Simulation summary

HSE06 run on Ti3TaIn2 (P4/mmm), at 2.5 GPa finished: calculated band gap = 0.0 eV
PBEsol run on LaCu (Cmcm, orthorhombic) finished: resistivity at 300 K = 69 μΩ cm
v2-sregTM run on W5Ru (Cmmm, orthorhombic) finished: density of states within about 0.2 eV of the Fermi level = 0.836 states/eV per atom
MS0 run on Ga3BP4 (P-4m2, tetragonal) finished: hole mass (harmonic mean over directions) = 0.267 m_e
MACE-MPA-0+D3(BJ) (machine-learned potential) run on Sb4Se3 (R-3m) finished: bulk modulus = 43 GPa
PBEsol run on NiPt5Fe2 (I4/mmm, tetragonal), -1.2% (001) biaxial strain (remark: without LO-TO splitting) finished: highest zone-center phonon = 238 cm-1
r2SCAN run on rock-salt ZrC (Fm-3m), -3% biaxial strain in the (110) plane finished: density = 6.855 g/cm³, mean distance to the nearest neighbour = 2.285 Å, shortest distance from C to its first shell of neighbours = 2.285 Å, longest distance from C to its first shell of neighbours = 2.341 Å, strain normal to the (110) plane = 1.663 % [observed: unstrained ZrC (NaCl type, Fm-3m): density 6.63 g/cm³ (theoretical density)]
HSE06 run on chalcopyrite cadmium tin phosphide, under +2.25% shear between [001] and [100] (remark: without LO-TO splitting) finished: highest zone-center phonon = 353 cm-1
PET-MAD-S 1.6 (machine-learned potential) run on Ba2IrO4 (I4/mmm, tetragonal), -1% (110) biaxial strain finished: lowest optical phonon at the zone centre (negative if imaginary) = 98.22 cm⁻¹
HSE06 run on Y3AlAs4 (R3m, rhombohedral) finished: calculated band gap = 1.9 eV
PBEsol run on CuAgCl2 (P-4m2, tetragonal) finished: formation energy = -0.4 eV/atom
r2SCAN+rVV10 run on Cu2HgPbS4 (I-42m), +1% biaxial strain in the (001) plane finished: volume = 22 Å³/atom